At the r2SCAN, of the electrons alone, at long wavelengths level, La2ZnO4 in Pnma shows a refractive index of 1.969 and a birefringence of 0.038. At the HSE06, of the electrons alone, at long wavelengths level, Sr2P2O7 in #2 shows a refractive index of 1.608 and a birefringence of 0.021. At the r2SCAN, of the electrons alone, at long wavelengths level, low clinoenstatite MgSiO3 shows a refractive index of 1.654 and a birefringence of 0.010. In experiments on it, the refractive index is 1.654 (clinoenstatite, at 589 nm) and the size of the birefringence is 0.009 (clinoenstatite, single crystal, at 589 nm). According to r2SCAN, of the electrons alone, at long wavelengths, CaFe2O4-type Ho2BaO4 has a refractive index of 2.007 and a birefringence of 0.030. At the r2SCAN, of the electrons alone, at long wavelengths level, Ba3AsP2 in #189 shows a refractive index of 2.672 and a birefringence of 0.391. According to HSEsol, of the electrons alone, at long wavelengths, HfSr2S4 in #55 has a refractive index of 2.310 and a birefringence of 0.175. At the r2SCAN, of the electrons alone, at long wavelengths level, alpha-W2La2O9 shows a refractive index of 2.131 and a birefringence of 0.173. At the r2SCAN, of the electrons alone, at long wavelengths level, MgCdTe2 in P-4m2 shows a refractive index of 2.459 and a birefringence of 0.013. At the HSE06, of the electrons alone, at long wavelengths level, Mo2MgO7 in #14 shows a refractive index of 1.676 and a birefringence of 0.092. At the r2SCAN, of the electrons alone, at long wavelengths level, ZrCuCsSe3 in #63 shows a refractive index of 2.917 and a birefringence of 1.046. According to r2SCAN, of the electrons alone, at long wavelengths, scheelite-type VScO4 has a refractive index of 2.351 and a birefringence of 0.166. According to r2SCAN, of the electrons alone, at long wavelengths, double perovskite LiBa2ReO6 in Fm-3m has a refractive index of 2.075 and a birefringence of 0.000. At the r2SCAN, of the electrons alone, at long wavelengths level, GaSiO3 in #88 shows a refractive index of 1.659 and a birefringence of 0.017. At the r2SCAN, of the electrons alone, at long wavelengths level, Sr2Cs3H7 in #139 shows a refractive index of 1.719 and a birefringence of 0.002. At the HSE06, of the electrons alone, at long wavelengths level, SnMg2GeN4 in #31 shows a refractive index of 2.198 and a birefringence of 0.135. At the B3LYP, of the electrons alone, at long wavelengths level, Zr8MgPb7O24 in #1 shows a refractive index of 2.193 and a birefringence of 0.032. According to HSE06, on the structure from r2SCAN+U, of the electrons alone, at long wavelengths, WNiO4 in #13 has a refractive index of 2.223 and a birefringence of 0.129. According to r2SCAN, of the electrons alone, at long wavelengths, Ba4NaB3N6 in #229 has a refractive index of 2.010 and a birefringence of 0.000. At the r2SCAN, of the electrons alone, at long wavelengths level, 3C-SiC in #216 shows a refractive index of 2.554 and a birefringence of 0.000. Experiment gives it a refractive index of 2.65 (cubic, at 589 nm). Experiment gives SiC (moissanite, P63mc) a size of the birefringence of 0.043 (synthetic). According to HSE06, on the structure from r2SCAN+U, of the electrons alone, at long wavelengths, Al2CoO4 in #227 has a refractive index of 1.816 and a birefringence of 0.000. As measured, it has a refractive index of 1.74 (298 K, blue light). According to r2SCAN, of the electrons alone, at long wavelengths, CaSiF6 in Fm-3m has a refractive index of 1.336 and a birefringence of 0.000. According to r2SCAN, of the electrons alone, at long wavelengths, Rb3As2Cl9 in #62 has a refractive index of 1.952 and a birefringence of 0.020. According to HSE06, on the structure from r2SCAN+U, of the electrons alone, at long wavelengths, WMn3O6 in #148 has a refractive index of 2.180 and a birefringence of 0.021. At the r2SCAN, of the electrons alone, at long wavelengths level, SnAl2O5 in #63 shows a refractive index of 1.802 and a birefringence of 0.097.